Calculated properties

When Hg<sub>2</sub>Ge<sub>2</sub>AsP<sub>3</sub> (space group No. 5) (temperature: 300, mass of: Hg, mass: 112.4) is calculated with Boltzmann equation in r2SCAN, with Hg's mass set to 112.4 (remark: without scattering by electrons), the r2SCAN lattice thermal conductivity κ<sub>lat</sub> in the b direction at 300 K from the Boltzmann transport equation with one element's mass altered is 2.82 W/(m·K) and the r²SCAN Boltzmann transport lattice thermal conductivity κ<sub>lat</sub> along c at 300 K with an artificial mass for one element is 3.11 W/(m·K). When SrSn<sub>2</sub>P<sub>2</sub> (space group No. 166) (temperature: 300, mass of: P, mass: 75.0) is calculated with Boltzmann equation in r2SCAN, with P's mass set to 75 (remark: without scattering by electrons), the r2SCAN lattice thermal conductivity κ<sub>lat</sub> in the b direction at 300 K from the Boltzmann transport equation with one element's mass altered is 5.23 W/(m·K) and the r²SCAN Boltzmann transport lattice thermal conductivity κ<sub>lat</sub> along c at 300 K with an artificial mass for one element is 2.68 W/(m·K). We ran Boltzmann equation in r2SCAN, with Sb's mass set to 180.9 on GdTiSbO6 (space group P312) (temperature: 300, mass of: Sb, mass: 180.9) (remark: without scattering by spins) and found that its r2SCAN lattice thermal conductivity κ<sub>lat</sub> in the b direction at 300 K from the Boltzmann transport equation with one element's mass altered is 7.17 W/(m·K) and its r²SCAN Boltzmann transport lattice thermal conductivity κ<sub>lat</sub> along c at 300 K with an artificial mass for one element is 6.03 W/(m·K). We ran Boltzmann equation in r2SCAN, with Sn's mass set to 28.1 on Cr4SnS8 (space group F-43m) (temperature: 300, mass of: Sn, mass: 28.1) (remark: without scattering by spins) and found that its r2SCAN lattice thermal conductivity κ<sub>lat</sub> in the b direction at 300 K from the Boltzmann transport equation with one element's mass altered is 14.36 W/(m·K) and its r²SCAN Boltzmann transport lattice thermal conductivity κ<sub>lat</sub> along c at 300 K with an artificial mass for one element is 14.36 W/(m·K). We ran Boltzmann equation in r2SCAN, with Co's mass set to 300 on Ba<sub>3</sub>Co<sub>2</sub>O<sub>9</sub> (space group No. 167) (temperature: 300, mass of: Co, mass: 300.0) (remark: without scattering by spins) and found that its r2SCAN lattice thermal conductivity κ<sub>lat</sub> in the b direction at 300 K from the Boltzmann transport equation with one element's mass altered is 2.61 W/(m·K) and its r²SCAN Boltzmann transport lattice thermal conductivity κ<sub>lat</sub> along c at 300 K with an artificial mass for one element is 1.96 W/(m·K). We ran Boltzmann equation in r2SCAN+rVV10, with Ba's mass set to 39.1 on LiBa<sub>2</sub>AlGe<sub>2</sub> (space group No. 72) (temperature: 300, mass of: Ba, mass: 39.1) (remark: without scattering by electrons; metallic, and in good metals electrons carry most of the heat; the lattice part leaves out scattering by electrons, so may be too high) and found that its r2SCAN lattice thermal conductivity κ<sub>lat</sub> in the b direction at 300 K from the Boltzmann transport equation with one element's mass altered is 2.01 W/(m·K) and its r²SCAN Boltzmann transport lattice thermal conductivity κ<sub>lat</sub> along c at 300 K with an artificial mass for one element is 4.58 W/(m·K). We ran Boltzmann equation in r2SCAN, with Pt's mass set to 72.6 on NiPtF6 (space group R-3) (temperature: 300, mass of: Pt, mass: 72.6) (remark: without scattering by spins) and found that its r2SCAN lattice thermal conductivity κ<sub>lat</sub> in the b direction at 300 K from the Boltzmann transport equation with one element's mass altered is 10.56 W/(m·K) and its r²SCAN Boltzmann transport lattice thermal conductivity κ<sub>lat</sub> along c at 300 K with an artificial mass for one element is 16.64 W/(m·K).